Calculated properties

ZnGaInO₄ in P2/m, No. 10, N interstitial, row-ordered Ga/Zn, charge state +2, S = 1/2, approximate Cs symmetry by r2SCAN on HSE06 geometries → total net spin on gallium atoms 0.00 electrons, total net spin on indium atoms 0.01 electrons, total net spin on nitrogen atoms 0.66 electrons, total net spin on oxygen atoms 0.32 electrons, total net spin on zinc atoms 0.01 electrons